Simulation summary

ωB97X-D3(BJ) (ωB97X-V for some structures) run on the gas-phase ligand exchange MoF6 + Ga(CH3)3 → Mo(CH3)F5 + Ga(CH3)2F finished: entropy of the singlet transition state relative to the separated reactants at 298 K and 1 bar = -180.7 J/(mol K), ΔE_ZPE (singlet TS minus separated reactants) = 8.4 kJ/mol
ωB97X-D3(BJ) run on reaction of SiBr4 with PH3 to form PH2SiBr3 and HBr in the gas phase finished: entropy of the singlet transition state relative to the separated reactants at 298 K and 1 bar = -137.3 J/(mol K), ΔE_ZPE (singlet TS minus separated reactants) = 1.9 kJ/mol
ωB97X-D3(BJ) run on gas-phase oxidative addition Rh(C2H4)Cp + HF → RhH(C2H4)CpF finished: entropy of the singlet transition state relative to the separated reactants at 298 K and 1 bar = -141.3 J/(mol K), ΔE_ZPE (singlet TS minus separated reactants) = 0.8 kJ/mol
ωB97X-D3(BJ) run on gas-phase protolysis TaH3Cp2 + N2H4 → TaH3(NH2NH)Cp + CpH finished: entropy of the singlet transition state relative to the separated reactants at 298 K and 1 bar = -168.0 J/(mol K), ΔE_ZPE (singlet TS minus separated reactants) = -8.2 kJ/mol
ωB97X-D3(BJ) run on the gas-phase abstraction Si(CH3)3(N(CH3)2) + CF3 → Si(CH3)3(N(CH2)(CH3)) + CHF3 finished: entropy change from separated reactants to the transition state on the doublet potential energy surface at 298 K and 1 bar = -162.2 J/(mol K), ZPE correction to the doublet barrier height measured from the isolated reactants = -9.2 kJ/mol
ωB97X-D3(BJ) run on the gas-phase abstraction Nb(CH3O)5 + CH3 → Nb(CH3O)4(HCHO) + CH4 finished: entropy change from separated reactants to the transition state on the doublet potential energy surface at 298 K and 1 bar = -150.0 J/(mol K), ZPE correction to the doublet barrier height measured from the isolated reactants = -1.5 kJ/mol
ωB97X-D3(BJ) run on oxidative addition IrCl(CO)3(g) + HI(g) → IrHClI(CO)3(g) finished: entropy of the singlet transition state relative to the separated reactants at 298 K and 1 bar = -155.4 J/(mol K), ΔE_ZPE (singlet TS minus separated reactants) = 4.1 kJ/mol
ωB97X-D3(BJ) run on the gas-phase ligand exchange Ti(CH3)2Cp2 + SiH3N(CH3)2 → Ti(N(CH3)2)(CH3)Cp2 + SiH3CH3 finished: entropy of the singlet transition state relative to the separated reactants at 298 K and 1 bar = -241.7 J/(mol K), ΔE_ZPE (singlet TS minus separated reactants) = 20.7 kJ/mol
ωB97X-D3(BJ) run on gas-phase protolytic ligand exchange between TaI5 and (CH3)3CNH2 forming Ta((CH3)3CNH)I4 and HI finished: entropy of the singlet transition state relative to the separated reactants at 298 K and 1 bar = -184.3 J/(mol K), ΔE_ZPE (singlet TS minus separated reactants) = -12.9 kJ/mol
ωB97X-D3(BJ) run on gas-phase protolysis Ti(CH3)2Cp2 + HCl → Ti(CH3)2CpCl + CpH finished: entropy of the singlet transition state relative to the separated reactants at 298 K and 1 bar = -137.6 J/(mol K), ΔE_ZPE (singlet TS minus separated reactants) = 4.7 kJ/mol
ωB97X-D3(BJ) run on the gas-phase protolysis Al(CH3)2(OH) + H2O → Al(CH3)(OH)2 + CH4 finished: entropy of the singlet transition state relative to the separated reactants at 298 K and 1 bar = -154.3 J/(mol K), ΔE_ZPE (singlet TS minus separated reactants) = 0.2 kJ/mol
ωB97X-D3(BJ) run on gas-phase protolysis Al(CH3CH(CH3)O)(CH3)(OH) + H2O → Al(CH3CH(CH3)O)(OH)2 + CH4 finished: entropy of the singlet transition state relative to the separated reactants at 298 K and 1 bar = -157.2 J/(mol K), ΔE_ZPE (singlet TS minus separated reactants) = -0.4 kJ/mol
ωB97X-D3(BJ) run on the gas-phase protolysis TaHF4 + H2 → TaH2F3 + HF finished: entropy of the singlet transition state relative to the separated reactants at 298 K and 1 bar = -116.7 J/(mol K), ΔE_ZPE (singlet TS minus separated reactants) = 12.7 kJ/mol
ωB97X-D3(BJ) run on reaction of MoOClI3 with HI to form MoOI4 and HCl in the gas phase finished: entropy of the singlet transition state relative to the separated reactants at 298 K and 1 bar = -158.5 J/(mol K), ΔE_ZPE (singlet TS minus separated reactants) = -0.7 kJ/mol
ωB97X-D3(BJ) run on the gas-phase ligand exchange NbH2F3 + SiH4 → NbH3F2 + SiH3F finished: entropy of the singlet transition state relative to the separated reactants at 298 K and 1 bar = -143.1 J/(mol K), ΔE_ZPE (singlet TS minus separated reactants) = 8.5 kJ/mol
ωB97X-D3(BJ) run on gas-phase ligand exchange between TaH3I2 and SiH4 to form TaH4I and SiH3I finished: entropy of the singlet transition state relative to the separated reactants at 298 K and 1 bar = -171.4 J/(mol K), ΔE_ZPE (singlet TS minus separated reactants) = 15.6 kJ/mol